At the transition-state theory on PBEsol with r²SCAN+rVV10's prefactor level, an isolated molybdenum adatom on the (111) surface of aluminum subjected to 1.5% tensile biaxial strain (remark: not checked against measurements; functionals disagree on its spin; the prefactor is assumed, and may be tenfold off) shows an atomic exchange rate per path, adatom with surface atom, at 25 °C of 2.7e+10 s⁻¹ and an atomic exchange rate per path, adatom with surface atom, at 100 °C of 7.1e+10 s⁻¹.
According to transition-state theory on RPBE with r²SCAN+rVV10's prefactor, an isolated platinum adatom on the (110) surface of copper subjected to 1.5% tensile biaxial strain (remark: not checked against measurements; the prefactor is assumed, and may be tenfold off) has an atomic exchange rate per path, adatom with surface atom, at 25 °C of 5.1e+06 s⁻¹, an atomic exchange rate per path, adatom with surface atom, at 100 °C of 6.7e+07 s⁻¹, an atomic exchange rate per path, adatom with surface atom, at 250 °C of 1.2e+09 s⁻¹ and an atomic exchange rate per path, adatom with surface atom, at 400 °C of 6.3e+09 s⁻¹.
At the transition-state theory on RPBE with PBEsol's prefactor level, a single W adatom on Ru(0001) with Ag in a quarter of its top layer (remark: not checked against measurements; the added element's arrangement is assumed; the prefactor is assumed, and may be tenfold off) shows an atomic exchange rate per path, adatom with surface atom, at 25 °C of 3.9e-21 s⁻¹, an atomic exchange rate per path, adatom with surface atom, at 100 °C of 1.5e-14 s⁻¹, an atomic exchange rate per path, adatom with surface atom, at 250 °C of 5.2e-07 s⁻¹ and an atomic exchange rate per path, adatom with surface atom, at 400 °C of 0.0077 s⁻¹.
At the transition-state theory on PBEsol level, a Co monomer on Rh(110) (remark: the same calculation in r2SCAN+rVV10 missed its lab check on barriers; the prefactor is assumed, and may be tenfold off) shows an atomic exchange rate per path, adatom with surface atom, at 25 °C of 0.013 s⁻¹, an atomic exchange rate per path, adatom with surface atom, at 100 °C of 9.3 s⁻¹, an atomic exchange rate per path, adatom with surface atom, at 250 °C of 17000 s⁻¹ and an atomic exchange rate per path, adatom with surface atom, at 400 °C of 1.1e+06 s⁻¹.